DFT results

- Pd2AuCu2 (C2/m), (001) surface, 12.9 Å film: WC (remark: doubtful) DOS near E_F (about ±0.2 eV) 0.334 states/eV per atom
- TiW3N4 (No. 44), (100)-oriented surface, 7.1 Å thick film: r2SCAN+D3(BJ) DOS near E_F (about ±0.2 eV) 0.459 states/eV per atom